{"formula": "the reaction SiHCl3* → SiCl3* + H* on Si-terminated Mo3Si(110) precovered with 3.7 PF3 per nm²", "case": "1.35 nm² cell", "xc": "optB88-vdW//rev-vdW-DF2", "remark": "the same calculation in rev-vdW-DF2 missed its lab check on clean surfaces' barriers; any barrier to entering the layer is left out", "energy of the transition state relative to the gas-phase reactant [eV]": -0.23}
{"formula": "amorphous In-Ga mixed oxide with a molar In-to-Ga ratio of 1:2", "case": "O atom (bonded to 3 Ga; 3.90 Å from the defect) at an O vacancy holding one H (charge -1; as H on metal; the missing O was bonded to 3 Ga; nearest metals Ga at 1.6 Å, Ga at 2.1 Å, Ga at 2.9 Å, In at 3.1 Å and In at 3.4 Å)", "xc": "r²SCAN", "remark": "not checked against measurements; a learned potential made the glass; metals trap two of the electrons, and in HSE06 such forms are almost never as stable as charge +1; includes a lasting rearrangement of the glass; without the cell's charged background, about 0.2 eV higher per unit of positive charge; with the core hole its sign may differ", "initial-state O 1s binding-energy shift (relative to its element's mean in the defect-free film) [eV]": 0.23, "initial-state O 1s binding-energy shift (relative to the same atom without the defect) [eV]": 0.24}